Within MACE-MPA-0 (machine-learned potential), a (100)-oriented surface of IrO2 in P42/mnm (thickness t = 4.5 Å) is found to have a surface energy σ of 1.62 J/m2.
Co2Pd in P-3m1 was studied in MEAM (force field), where its V/N equals 12.5 Å^3/atom.